DFT results

Task: estimate the PET-OMAD-S (machine-learned potential) result for Ga3NPAs (P3m1).
Answer: average volume per atom 18 Å^3/atom

Task: estimate the PET-MAD-S 1.6 (machine-learned potential) result for rhombohedral BiAlO3 (R3m).
Answer: average volume per atom 11 Å^3/atom

Q: What does PBEsol give for orthorhombic Cd2ZnS2Se (Imm2) (-1.2% axial strain in the [010] direction) (remark: without LO-TO splitting)?
A: The highest phonon wavenumber at q = 0 (without LO–TO splitting) is 310 cm^-1.

Q: What does GW (G0W0@PBEsol) give for tetragonal PbTiO3 (P4mm)?
A: The computed band-gap energy is 3.4 eV.